According to ωB97X-D3(BJ), the gas-phase reaction Hf(CH3)2Cp2 + SiH(NH2)3 → HfH(CH3)2Cp + Si(NH2)3(cyclo[CHCHCHCHCH]) (second reactant: a molecular model of a hydride on nitride; surface modeled: silicon nitride) has a Hf–C bond distance (reacting bond, first reactant) of 2.50 angstrom, a first-reactant Mayer bond order for the Hf–C bond that undergoes reaction of 1.67, a Hirshfeld partial charge on the Hf atom of the first reactant of 0.53 e, a Si–H bond length (reacting bond, second reactant) of 1.49 angstrom, a Mayer bond order of the second reactant's reacting silicon–hydrogen bond of 0.95 and a Hirshfeld charge on Si in the second reactant of 0.42 e.
At the ωB97X-D3(BJ) level, the reactant complex of the gas-phase reaction Hf(MeCp)2(CH3)2 + HOSiH2OSiH2OH → Hf(OSiH2OSiH2OH)(MeCp)2(CH3) + CH4 (singlet; path: direct proton transfer from the second OH; second reactant: a molecular model of a pair of neighbouring silanols; surface modeled: silica) shows a scissile Hf–C bond distance of 2.27 angstrom, a Hf-C Mayer bond order (bond broken by the reaction) of 1.05, a H-O distance (shorter bond that the reaction breaks) of 0.96 Å, a H-O Mayer bond order (shorter bond that the reaction breaks) of 0.92, a H-O distance (longer bond that the reaction breaks) of 0.97 Å and a H-O Mayer bond order (longer bond that the reaction breaks) of 0.91.
At the ωB97X-D3(BJ) level, the gas-phase reaction Hf(CH3)2Cp2 + Si(CH3)(OSiH3)3 → Hf(CH3)3Cp + Si(OSiH3)3(cyclo[CHCHCHCHCH]) (second reactant: a molecular model of a methyl; surface modeled: a low-k organosilicate) shows a Hf–C bond distance (reacting bond, first reactant) of 2.50 angstrom, a first-reactant Mayer bond order for the Hf–C bond that undergoes reaction of 1.67, a Hirshfeld partial charge on the Hf atom of the first reactant of 0.53 e, a Si–C bond length (reacting bond, second reactant) of 1.84 angstrom, a Mayer bond order of the second reactant's reacting silicon–carbon bond of 1.22 and a net atomic charge of the reacting Si in reactant 2 by Hirshfeld partitioning of 0.57 e.